TlInCdGeTe4 (I222) by DFT-PBEsol → enthalpy of formation -0.19 eV/atom
CoPtRu₂Al₄ (P4mm) by SevenNet-0 (machine-learned potential) → enthalpy of formation -0.81 eV/atom
MoNbCN (P4/mmm) by AM05 (remark: doubtful: it includes the strain energy of another functional's geometry) → enthalpy of formation -0.43 eV/atom
NbPtS₃Se (P3m1) by DFT (r2SCAN) (remark: doubtful: it includes the strain energy of another functional's geometry) → enthalpy of formation -0.77 eV/atom
Rb₂TaNbO₆ (Imm2) by mBEEF (remark: doubtful: it includes the strain energy of another functional's geometry) → enthalpy of formation -2.73 eV/atom
LiCd₂GaTe₄ (I4̄2m) by DFT (r2SCAN) → enthalpy of formation -0.66 eV/atom
Mo₄S₃SeTe₄ (P3m1) by vdW-DF2 → enthalpy of formation -0.41 eV/atom
CoNiB (Aem2) by DFT-PBEsol → enthalpy of formation -0.31 eV/atom
VCrMo2C2N2 (P-3m1) by DFT (r2SCAN) → enthalpy of formation -0.39 eV/atom
NbVRu3Ge2 (R3m) by AM05 (remark: doubtful: it includes the strain energy of another functional's geometry) → enthalpy of formation -0.37 eV/atom
Au₃Cu (I4/mmm) by DFT (r2SCAN) → enthalpy of formation -0.02 eV/atom [measured: Au3Cu (phase not stated): formation enthalpy = -16.1 kJ/mol (298 K)]
HgSnSeTe (R3m) by RPA@r2SCAN → enthalpy of formation -0.18 eV/atom
Sr₂IrPtGa₄ (Amm2) by MS-PBEl (remark: doubtful: it includes the strain energy of another functional's geometry) → enthalpy of formation -0.65 eV/atom
Hf₂TaRu (P4/mmm) by DFT (LDA) (remark: doubtful: it includes the strain energy of another functional's geometry) → enthalpy of formation -0.31 eV/atom
Cu₂Bi₂O₂SSe (P4mm) by HSE06+D3(BJ) (remark: doubtful: it includes the strain energy of another functional's geometry) → enthalpy of formation -0.80 eV/atom
Cu₂CoO₃ (Pmmn) by DFT-PBEsol (remark: doubtful: two programs disagree under PBEsol) → enthalpy of formation -0.60 eV/atom